crystal	symmetry	system	functional	remark	result
(111)-oriented polar orthorhombic Hf<sub>0.5</sub>Zr<sub>0.5</sub>O<sub>2</sub> (space group Pca2_1) between short-circuited (0001)-oriented ruthenium electrodes	-	6 cation planes thick, ordered alloy, hcp Ru strained to fit the film, abrupt single-domain model, polarization counted from cubic fluorite, polarized from bottom to top, with one O vacancy just under cation plane 3 from the bottom (by its place in the cubic fluorite), on a site that is fourfold in the bulk, one per 45 Å², neutral cell	r2SCAN+rVV10	not checked against measurements	vacancy formation energy (relative to O2 at 0 K, uncorrected) 6.60 eV; number of electrons that the defect gives the bottom electrode's own atoms (Bader) 0.03; number of electrons that the defect gives the top electrode's own atoms (Bader) 0.03
Mo(110) surface with a 1/2 ML (2×1) oxygen overlayer in threefold sites	-	N atom (bonded to 2 C and Zr; one of 2 alike) of intact adsorbed Zr(NMe2)4, at a coverage of 0.89/nm²	RPBE ΔSCF on r2SCAN+rVV10 geometries	not checked against measurements; partly dissociated, with a bond stretched by over 18%; the hole is probably overscreened in this small cell	core-level N 1s binding-energy shift (relative to N bonded to 2 C and Zr in gaseous Zr(NMe2)4, after adding the adsorbate-free surface's work function) 0.13 eV
H<sub>3</sub>PO<sub>4</sub>-induced Si–N scission of Si(OSiH<sub>3</sub>)<sub>2</sub>(NH<sub>2</sub>)-NHSiH<sub>3</sub> (SiON cluster model) in water	-	3 additional explicit H₂O, etchant at 1 mol L⁻¹, associative reaction path	ωB97M-V/SMD//B3LYP-D4	this method missed its lab check	Gibbs energy of the product complex relative to the separated reactants (25 °C) -28.7 kJ/mol
hexagonal germanium dioxide	-	point defect V<sub>Ge</sub>, charge -2, atom: O with 1 O at 1.48 Å and 1 Ge at 1.82 Å, part of the defect	r2SCAN ΔSCF	such values missed their lab check; less sure, as charge may have moved towards the hole	core-level O 1s binding-energy shift (relative to the perfect crystal) 0.27 eV; final-state (screening) part of the O 1s shift (relative to the perfect crystal) -0.17 eV
Ru(0001) surface with a (2×2) quarter-monolayer oxygen overlayer at hcp sites and 15.9 subsequently adsorbed chlorine atoms per nm²	-	lateral cell area of 1.01 nm²	r2SCAN+rVV10	a rebuilt layer, which a real surface needn't reach; from a provisional projection	mean Cl-Ru ICOHP (added Cl bonded to 2 Ru) -2.60 eV; mean Cl-Ru bond order ICOBI (added Cl bonded to 2 Ru) 0.43
S at the Rh/SiO<sub>2</sub> coincidence phase boundary, (111) plane of Rh against the O-terminated (0001) plane of α-quartz SiO<sub>2</sub>	-	solute on the most compressed Rh site, one per 0.81 nm², 13:4 cell match, 13.9° rotation, SiO<sub>2</sub> strain -1.5% and -1.5%	r2SCAN	not checked against measurements; an idealized interface, with no sites tried inside the SiO2	segregation energy from a substitutional site in bulk Rh (negative if bound) -0.67 eV
isolated neutral B–Cl atom pair	-	lowest-lying state found, classical elastic scattering, repulsive part of the interaction, vs. relative kinetic energy	scalar-relativistic Hartree-Fock	not checked against measurements	momentum-transfer cross section (at 100 eV) 2.00 Å²; momentum-transfer cross section (at 300 eV) 0.970 Å²; momentum-transfer cross section (at 1000 eV) 0.380 Å²; momentum-transfer cross section (at 3000 eV) 0.138 Å²
gaseous NtBu	-	name: tert-butylnitrene	ωB97M-V without VV10//ωB97X-D3(BJ)	not checked against measurements	mean static electronic polarizability 8.74 Å³
the reaction AlH(acac)* → Al(acac)* + H* on Al/Sc-terminated Al3Sc(111)	-	acac: acetylacetonate	harmonic transition-state theory on r2SCAN+rVV10//rev-vdW-DF2	the same calculation in rev-vdW-DF2 missed its lab check on barriers	log10 of the forward rate constant in s⁻¹ (200 °C) 9.3; log10 of the forward rate constant in s⁻¹ (300 °C) 9.8; log10 of the forward rate constant in s⁻¹ (400 °C) 10.2; log10 of the backward rate constant in s⁻¹ (300 °C, per site at unit coverages) 9.2
V_O defect in amorphous InGaZnO<sub>4</sub> with a low density of 5.53 g/cm³	-	site average, E<sub>F</sub> at the conduction-band edge, referenced to ½O<sub>2</sub>	HSE06	a learned potential made the glass; not checked against measurements; some of its traps are shallow in r2SCAN, and may ionise in a larger cell	formation energy (charge 0) 3.36 eV
the gas-phase dissociation SnClI2⁻ → SnI2 + Cl⁻	-	-	ωB97M-V//ωB97X-D3(BJ)	not checked against measurements	dissociation energy at 0 K 2.51 eV
CoPdP	P4/nmm	r2SCAN structure	LAK + Boltzmann transport with a constant mean free path	not checked against measurements	transverse orbital magnetoresistance Δρ/ρ (averaged over three axes, with field times mean free path at 100 T nm) 2.0 %; transverse orbital magnetoresistance Δρ/ρ (averaged over three axes, with field times mean free path at 1000 T nm) 73 %; longitudinal orbital magnetoresistance Δρ/ρ (averaged over three axes, with field times mean free path at 100 T nm) 1.6 %; longitudinal orbital magnetoresistance Δρ/ρ (averaged over three axes, with field times mean free path at 1000 T nm) 49 %
gas-phase abstraction WH2Cp2 + CH3 → WHCp2 + CH4	-	-	ωB97X-D3(BJ)	-	reaction entropy at 298 K and 1 bar 1.2 J/(mol K); zero-point contribution to the reaction enthalpy 13.8 kJ/mol
amorphous oxide with a metal composition of In:Ga:Zn = 1:4:1	-	O atom (bonded to 3 Ga; 2.25 Å from the defect) at interstitial H (charge +1; as a hydroxyl; nearest metals Ga at 2.3 Å, Zn at 2.5 Å, Ga at 2.5 Å, Ga at 2.5 Å and Zn at 2.8 Å)	LAK on r2SCAN geometries	such values missed their lab check; a learned potential made the glass	quadrupole coupling C_Q of ¹⁷O 3.72 MHz
a-InGaO (In:Ga = 1:5)	-	O atom (bonded to 1 In and 2 Ga at 1.83 to 2.12 Å), melt-quench model no. 2, without defects	r2SCAN	such values missed their lab check; a learned potential made the glass	quadrupole coupling C_Q of ¹⁷O 6.35 MHz; field-gradient asymmetry η 0.65
gaseous Pb(NEt2)2	-	-	PBE0-D3(BJ)	-	shortest Pb-N distance (centre to ligand) 2.144 Å; longest Pb-N distance (centre to ligand) 2.158 Å; intrinsic atomic orbital charge on the central Pb 0.65 e; Bader charge on the central Pb 1.01 e